Simulation summary

Formula, System, Theory, Remark, Energy relative to the polar Pca21 phase [meV per formula unit]
monoclinic (P21/c) HfO2 with Y on 18.8% of the cation sites and compensating vacancies on 4.69% of the O sites, "stress-free, one quasi-random Hf26Y6O61 cell", r²SCAN+rVV10, not checked against measurements; the polar phase is strongly distorted, 0.6
"P42/nmc Zr:HfO₂ (25% Zr on the cation sublattice, dopants filling adjacent (100) cation planes in sequence, indexed in the polar-phase cell)", "Hf₂₄Zr₈O₆₄ supercell, zero stress", r²SCAN+rVV10, this method missed its lab check, 67.9
"antipolar orthorhombic (Pbca) ZrO2 with Y on 12.5% of the cation sites and compensating vacancies on 3.12% of the O sites, with the dopants clustered on neighbouring sites", "Zr₂₈Y₄O₆₂ supercell, zero stress", DFT (LDA), not checked against measurements; the polar phase is strongly distorted, -1.3
antipolar orthorhombic (Pbca) Hf0.25Zr0.75O2 with uncompensated vacancies on 3.12% of the O sites, "stress-free, one quasi-random Zr24Hf8O62 cell", DFT (LDA), not checked against measurements, -17.1
"monoclinic HfO₂, space group P21/c, with Lu on 3.12% and Nb on 3.12% of cation sites", "stress-free, Hf₃₀LuNbO₆₄ SQS supercell, one configuration", DFT (LDA), not checked against measurements, -47.9
"Hf₀.₅Zr₀.₅O₂ in the tetragonal P42/nmc structure with La replacing 12.5% of the cations, charge-balanced by vacancies on 3.12% of the O sites", "stress-free, Hf₁₄Zr₁₄La₄O₆₂ SQS supercell, one configuration", DFT-r2SCAN, "the same calculation in r2SCAN+rVV10 missed its lab check; the tetragonal cell is distorted, and is tetragonal only on average", -25.2
antipolar orthorhombic Pbca ZrO₂ with cation fractions of 6.25% scandium and 6.25% niobium, "stress-free, Zr₂₈Sc₂Nb₂O₆₄ SQS supercell, one configuration", HSE06 on r²SCAN+rVV10 geometries, not checked against measurements, -4.5
tetragonal (P42/nmc) Hf0.5Zr0.5O2 with Si on 6.25% of the cation sites and uncompensated vacancies on 3.12% of the O sites, "stress-free, one quasi-random Hf15Zr15Si2O62 cell", DFT-r2SCAN, "the same calculation in r2SCAN+rVV10 missed its lab check; the polar phase is strongly distorted; the tetragonal cell is distorted, and is tetragonal only on average", -5.9
"monoclinic (P21/c) Hf0.5Zr0.5O2 with La on 3.12% of the cation sites, Ga on 3.12% of the cation sites and compensating vacancies on 1.56% of the O sites", "stress-free, one quasi-random Hf15Zr15LaGaO63 cell", DFT-r2SCAN, not checked against measurements, -36.6
Hf₀.₂₅Zr₀.₇₅O₂ in the antipolar Pbca structure with a cation-site Ce doping level of 3.12%, "stress-free, Zr₂₄Hf₇CeO₆₄ SQS supercell, one configuration", DFT-PBEsol, not checked against measurements, -11.2
Pbca Hf₀.₅Zr₀.₅O₂ doped with 3.12% Ge on the cation sublattice plus 1.56% uncompensated vacancies on the O sublattice, "stress-free, Zr₁₆Hf₁₅GeO₆₃ SQS supercell, one configuration", DFT-PBEsol, not checked against measurements, -6.6
"tetragonal (P42/nmc) Hf0.5Zr0.5O2 with La on 3.12% of the cation sites, Sc on 3.12% of the cation sites and compensating vacancies on 1.56% of the O sites", "stress-free, one quasi-random Hf15Zr15LaScO63 cell", DFT-r2SCAN, "the same calculation in r2SCAN+rVV10 missed its lab check; the tetragonal cell is distorted, and is tetragonal only on average", 26.0
antipolar orthorhombic (Pbca) ZrO2 with Sc on 18.8% of the cation sites and compensating vacancies on 4.69% of the O sites, "stress-free, one quasi-random Zr26Sc6O61 cell", r²SCAN+rVV10, not checked against measurements; a more distorted form of the stress-free polar phase is lower, -28.0
HfO₂ in the antipolar Pbca structure with a cation-site Sn doping level of 12.5%, "stress-free, Hf₂₈Sn₄O₆₄ SQS supercell, one configuration", DFT (LDA), not checked against measurements, -16.9
dual cation-doped m-ZrO₂ (P21/c) with La on 3.12% and Al on 3.12% of cation sites and charge-compensating vacancies on 1.56% of O sites, "stress-free, Zr₃₀LaAlO₆₃ SQS supercell, one configuration", DFT (LDA), not checked against measurements, -22.3
"vacancy-compensated Ca-doped HfO₂ (monoclinic, P21/c) with 6.25% Ca on cation sites and 3.12% vacancies on O sites", "stress-free, Hf₃₀Ca₂O₆₂ SQS supercell, one configuration", HSE06 on r²SCAN+rVV10 geometries, not checked against measurements, -54.0